{"formula": "Si(100)-(2×1), with one H on each dimer atom", "case": "reaction SnCl4 → SnCl3* + Cl* (opening one of the surface's Si-Si bonds), 1.18 nm² cell", "xc": "rev-vdW-DF2//r²SCAN+rVV10", "remark": "r2SCAN+rVV10 missed its lab check on barriers; other bonds change too", "E_a from the adsorbed state [eV]": 1.13, "E_TS relative to the separated reactants [eV]": 0.77}
{"formula": "non-crystalline In–Ga–Zn oxide with [In]:[Ga]:[Zn] = 2:1:2", "case": "Zn atom (bonded to 4 O at 1.92 to 2.05 Å), quenched sample no. 1, free of defects", "xc": "HSE06 on r²SCAN geometries", "remark": "such values missed their lab check; a learned potential made the glass", "⁶⁷Zn quadrupolar coupling constant C_Q [MHz]": 19.9}
{"formula": "wurtzite AlN doped with 8.33% In on the cation sites, with the dopants aligned in continuous columns along the c axis", "case": "σ = 0, Al44In4N48 supercell, monodomain", "xc": "r²SCAN+rVV10", "remark": "not checked against measurements", "elastic stiffness coefficient c11 (Voigt notation) [GPa]": 387, "elastic stiffness coefficient c12 (Voigt notation) [GPa]": 138, "elastic stiffness coefficient c13 (Voigt notation) [GPa]": 106, "elastic stiffness coefficient c33 (Voigt notation) [GPa]": 376, "elastic stiffness coefficient c44 (Voigt notation) [GPa]": 113}
{"formula": "perovskite cell of 4 SrTiO3 units with 1 of its titanium atoms replaced by cerium", "case": "stress-free, space group P1, pseudocubic axes a ≤ b ≤ c", "xc": "DFT-LDA", "remark": "the same calculation in PBEsol on the r2SCAN+rVV10 structure missed its lab check", "aa component of the electronic dielectric tensor": 5.70, "electronic dielectric constant ε_∞ along b": 5.68, "high-frequency dielectric constant along c": 5.37}
{"formula": "clean Mo(110) surface", "case": "surface Mo atom (bonded to H and 10 Mo, and to C of the adsorbate; level with the adsorbate-free surface's top heavy atom) beside reacted thiophene (rearranged), surface coverage 0.89 nm⁻²", "xc": "PBEsol ΔSCF on r²SCAN+rVV10 geometries", "remark": "its lab check passed, but had no case like this; other products may be lower", "Mo 3d5/2 XPS peak position on a Fermi-referenced binding-energy scale calibrated with one measured line [eV]": 227.83, "binding energy offset of the molybdenum 3d5/2 photoemission peak from the substrate's own peak [eV]": -0.07}
{"formula": "low-density amorphous InGaZnO4 (5.53 g/cm³)", "case": "O atom (neighbours Ga at 1.88 Å (which has 4 O), In at 2.12 Å (5 O), In at 2.18 Å (5 O); 2.89 Å from the defect) at an O vacancy (charge +2; the missing O was bonded to 3 In; nearest metals In at 2.3 Å, In at 2.4 Å, In at 3.0 Å, Ga at 3.5 Å and In at 3.6 Å)", "xc": "LAK ΔSCF on r²SCAN geometries", "remark": "not checked against measurements; a learned potential made the glass; includes a lasting rearrangement of the glass; without the cell's charged background, about 0.2 eV higher per unit of positive charge", "O 1s core-level binding energy shift relative to the O average in the defect-free film [eV]": -0.16}
{"formula": "gas-phase reaction SiH2Br2 + NH3 → SiH2Br(NH2) + HBr", "xc": "PBE0-D3(BJ)", "remark": "not checked against measurements; the saddle lies below the separated products; the barrier from the reactants' complex may be much higher", "enthalpy of activation at 298 K (one step, relative to separated reactants) [kJ/mol]": 12.9, "entropy of activation at 298 K and 1 bar (elementary step, from separated reactants) [J/(mol K)]": -151}
{"formula": "4H-SiC", "case": "vacant Si site next to a F interstitial defect (Va_Si–F_i), 4H polytype, charge -2, spin 1/2, on the quasi-cubic site of Si, about Cs symmetry, nucleus: C with 3 Si at 1.82 to 1.83 Å, with the most spin", "xc": "r²SCAN on HSE06 geometries", "spin-up minus spin-down electron count in the atom's Voronoi cell [electrons]": 0.642}
{"formula": "B1 MgO", "case": "In_i migration, path: the lowest for long-range travel, charge +1", "xc": "HSE06 hybrid DFT", "remark": "a rival form or path lies close; not checked against measurements", "migration volume (positive if pressure raises the barrier) [Å³]": 3.2, "rate of change of the diffusion barrier with equibiaxial tensile strain in the (001) plane, lowest value over orientations [meV/%]": -285, "strain derivative of the migration barrier for biaxial strain in the (001) plane (tensile positive), maximum over orientations [meV/%]": 74, "(∂E_m/∂ε)_min over orientations, uniaxial stress along [110], tension positive [meV/%]": -181, "highest change in migration barrier per unit tensile strain over all orientations, uniaxial stress along [110] [meV/%]": 35}
{"formula": "B migration toward the Al-terminated (110) face of Al3Ta from below", "case": "B_sub → B_ads at 1.4 atoms nm⁻², minimum-energy sites, subsurface site taken within the first 2.15 Å", "xc": "BEEF-vdW + harmonic transition-state theory on rescaled rev-vdW-DF2 geometries and vibrations", "remark": "not checked against measurements; a lower route may have been missed; the saddle leads to a state with a displaced host atom", "log₁₀ rate constant (s⁻¹) at 200 °C": 0.4, "log₁₀ rate constant (s⁻¹) at 300 °C": 2.6, "log₁₀ rate constant (s⁻¹) at 400 °C": 4.2}
{"formula": "AlCl⁺ + OH⁻ channel in the electron-impact ion-pair dissociation of gas-phase AlCl(OH)", "xc": "B2GP-PLYP-D3(BJ)//ωB97X-D3(BJ)", "remark": "not checked against measurements", "thermochemical reaction threshold ΔE(0 K) [eV]": 10.82}
{"formula": "hydroxylated m-HfO2(-111) (2.3 terminal OH and 2.3 μ-OH per nm²)", "case": "band of the antisymmetric C-H stretch of CH3 bonded to C (2 modes per cell) at the reacting site after the step OH* + EtSH → SEt* + H2O, simulation cell of 1.3 nm²", "xc": "DFT (PBEsol)", "remark": "the product may have lower forms", "⟨d⟩ of the stretching bonds [Å]": 1.104}
{"formula": "an O vacancy near the interface of amorphous Al2O3 on amorphous InGa3Zn2O8", "case": "5.0 Å into the amorphous InGa3Zn2O8 from interface 2, at a site bonded to 2 Ga + 2 Zn", "xc": "HSE06 hybrid DFT", "remark": "one site in one model; one charge is only metastable; the glass itself may hold the carrier; not converged with the cell's size; a lower structure may be missing; this method missed its lab check; includes rebonding", "vertical defect level above the valence band edge of amorphous InGa3Zn2O8, charge state +1 to +2 [eV]": 1.45, "Franck-Condon shift in the final state of the +1 → +2 charge transition [eV]": 1.94, "mass-weighted displacement ΔQ between charge states +2 and +1 [amu^½ Å]": 15.0}
{"formula": "TiNi2Cu", "sg": "Pmmn", "case": "r2SCAN structure, axes a < c < b", "xc": "DFT (PBEsol)", "Sharvin conductance per unit area through the (001) plane [×10¹⁵ S/m²]": 0.440, "Sharvin conductance per unit area through the (100) plane [×10¹⁵ S/m²]": 0.789, "Sharvin conductance per unit area through the (010) plane [×10¹⁵ S/m²]": 0.746, "Sharvin conductance per unit area through the (110) plane [×10¹⁵ S/m²]": 0.720, "Sharvin conductance per unit area through the (101) plane [×10¹⁵ S/m²]": 0.637, "Sharvin conductance per unit area through the (011) plane [×10¹⁵ S/m²]": 0.564}
{"formula": "orthorhombic rhodium silicide Rh2Si(0 0 1) surface", "sg": "Pnma", "case": "outer planes as cut: Rh/Rh/Si/Rh at depths of 0.0/0.8/1.5/1.7 Å, axes: 5.5 × 3.9 × 7.4 Å", "xc": "RPBE//rev-vdW-DF2", "remark": "not checked against measurements", "surface energy (at mid-range chemical potentials) [J/m2]": 2.34}
{"formula": "cleavage of the Si–O bond by aqueous HF2⁻ in the Si(OSiH3)3-OH cluster model of SiO2", "case": "microsolvated by 3 extra waters, 1 mol/L etchant, associative route", "xc": "PBE0-D3(BJ)/SMD//B3LYP-D4", "remark": "this method missed its lab check; the change with temperature is unreliable", "log₁₀(k_TST/s⁻¹) per bond (80 °C, [etchant] = 1 M)": 2.8}
{"formula": "the reaction cyclo[CH(SiCl)CHCHCHCH]* → cyclo[CH(Si)CHCHCHCH]* + Cl* on Si-terminated TaSi2(10-12)", "xc": "rev-vdW-DF2", "remark": "this method missed its lab check", "activation energy from the adsorbed reactant [eV]": 0.40}
{"formula": "H-covered Si(110) surface, apart from the reacting sites", "case": "reaction SiH3* + H* → SiH2* + H2(g) (elimination from an adsorbed fragment; the group's H leaves with the other site's H) at two bonded surface atoms (Ge-SiH3 and Ge-H), surface supercell of 1.25 nm²", "xc": "HSE06-D3(BJ)//r²SCAN+rVV10 with a ωB97M-V cluster correction", "remark": "not checked against measurements; may be too high, as the path was followed without spin; the path's product lies well above the lowest", "E_a,rev (from adsorbed products) [eV]": 0.45}
{"formula": "H atom elimination from CHClI2 upon gas-phase electron capture to leave the CClI2⁻ anion", "xc": "r²SCAN-D4//ωB97X-D3(BJ)", "remark": "not checked against measurements", "thermochemical reaction threshold ΔE(0 K) [eV]": 1.36}
{"formula": "initially bare Cu(111), after adsorbing 6.1 Br per nm²", "case": "0.66 nm² cell", "xc": "r²SCAN+rVV10", "mean Bader charge (added Br bonded to 3 Cu, in an hcp hollow) [e]": -0.42, "mean Br-Cu bond length (added Br bonded to 3 Cu, in an hcp hollow) [Å]": 2.490}
{"formula": "the reaction 2 Al3Ta(s) + Ta(CH3O)5(g) → 5/3 Al2O3(s) + 2/3 Al4C3(s) + 3 TaC(s) + 15/2 H2(g)", "xc": "rev-vdW-DF2", "remark": "this method missed its lab check, putting depositions too far uphill", "reaction energy (electronic) [eV]": -13.99, "Δ_rG at 200 °C, p_i = 1 bar for every gas [eV]": -18.22, "Δ_rG at 300 °C, p_i = 1 bar for every gas [eV]": -18.75, "Δ_rG at 400 °C, p_i = 1 bar for every gas [eV]": -19.29}
{"formula": "gas-phase dissociative ionization e⁻ + Hdmpd → (CH3)2CCHCCH2⁺ + CH3 + 2 e⁻", "case": "parent molecule: 2,4-dimethyl-1,3-pentadiene", "xc": "PBE0-D3(BJ)//ωB97X-D3(BJ)", "thermochemical reaction threshold ΔE(0 K) [eV]": 10.15}
{"formula": "the gas-phase dissociative ionization e⁻ + TaCl3I → TaCl2I⁺ + Cl + 2 e⁻", "xc": "CCSD(T)//ωB97X-D3(BJ)", "remark": "not checked against measurements", "thermochemical reaction threshold ΔE(0 K) [eV]": 11.67}
{"formula": "gas-phase dissociation Zr(MeCp)2⁻ → Zr(MeCp) + MeCp⁻", "xc": "ωB97M-V//ωB97X-D3(BJ)", "remark": "not checked against measurements; a ground state's spin is unsure", "dissociation energy D_0 [eV]": 3.53}
{"formula": "OH-terminated amorphous SiO2 (4.1 OH nm⁻²)", "case": "etch step (*O)2SiF2 + CH2F2(g) → (*O)SiF3 + *OCH2F (CH2F2 breaking the Si-O back bond; once the site has reacted with 1 HF), 1.45 nm² slab cell, reaction at the Si with starting bonds of 1.57 and 1.58 Å to F and 1.60 and 1.61 Å to O, of which the 1.61 Å one is cleaved", "xc": "transition-state theory on HSE06-D3(BJ)//r²SCAN+rVV10", "remark": "r2SCAN+rVV10 missed its lab check on barriers; one patch of a glass that a learned potential made; one site of one small amorphous model; the surface is metastable, as it has a lower form", "log10 of the rate of passage through the TS in s⁻¹ per free site from the gas-phase reactant at 1 Torr and 25 °C": -34.9, "log10 of the rate of passage through the TS in s⁻¹ per free site from the gas-phase reactant at 1 Torr and 250 °C": -19.4, "log10 of the rate of passage through the TS in s⁻¹ per free site from the gas-phase reactant at 1 Torr and 600 °C": -10.9, "log10(k/s⁻¹) for barrier crossing from the adsorbed state at 25 °C": -31.2, "log10(k/s⁻¹) for barrier crossing from the adsorbed state at 250 °C": -12.9, "log10(k/s⁻¹) for barrier crossing from the adsorbed state at 600 °C": -3.1}
{"formula": "cubic aluminum arsenide AlAs", "sg": "F-43m", "case": "(110) antiphase boundary, laterally shifted from the ideal geometry, 3% out-of-plane compression, constant-stress work term included", "xc": "r2SCAN meta-GGA", "expansion normal to the fault plane [Å]": 0.085}
{"formula": "cyclopentadienyl (Cp) adlayer on Co/Si-terminated CoSi2(110)", "case": "A = 1.62 nm²", "xc": "optB88-vdW//rev-vdW-DF2", "remark": "not checked against measurements; the surface itself rearranges", "mean energy of formation per adsorbate from CH4(g) and H2(g) at 3.1 per nm² [eV]": 5.29}
{"formula": "wurtzite AlN with Mg on 12.5% of the cation sites and Zr on 12.5% of the cation sites, with the dopants filling adjacent basal planes in turn", "case": "stress-free, Al36Mg6Zr6N48 cell", "xc": "r²SCAN+rVV10", "remark": "this method missed its lab check", "ε_xx^∞ (x ⊥ c)": 4.85, "high-frequency dielectric constant parallel to the c axis": 4.86}
{"formula": "first transition state in the aqueous cleavage of the Si-O bond of Si(OH)3-OB(OH)3⁻ (a cluster model of borosilicate glass) by HF", "case": "3 further explicit waters, etchant at 1 mol/L, associative path; at this point: Si-F forms and H transfer", "xc": "ωB97M-V/SMD//B3LYP-D4", "WBI of the Si–O bond to the leaving group": 0.62, "intrinsic atomic orbital (IAO) charge on the Si center [e]": 1.90, "partial charge on the leaving oxygen from intrinsic atomic orbital analysis [e]": -0.86, "Si-F WBO (bond being formed)": 0.35}
{"formula": "the reaction CHCHCHCHCCHC* + O* → CCHCHCHCCHC* + OH* on Ru(10-11)", "xc": "r²SCAN+rVV10//rev-vdW-DF2", "remark": "not checked against measurements", "ΔE_rxn (species adsorbed separately) [eV]": -0.19}
{"formula": "gaseous CoCp", "case": "name: (cyclopentadienyl)cobalt", "xc": "r²SCAN-D4//ωB97X-D3(BJ)", "IP_vert [eV]": 6.69, "adiabatic ionization energy (AIE) [eV]": 6.72}
{"formula": "β-Si3N4(0001) with a mixed termination of 6.0 NH2 nm⁻² and 6.0 NH nm⁻²", "case": "etch step (*N)2SiF2 + COF2(g) → (*N)SiF3 + *N(COF) (COF2 breaking the Si-N back bond; once the site has reacted with 1 HF; the site also has a dative bond to *NH2), in-plane cell area of 1.50 nm²", "xc": "r²SCAN+rVV10", "remark": "not checked against measurements; other bonds change too", "reaction energy at the most favourable site found (product relative to separated reactants) [eV]": -0.95}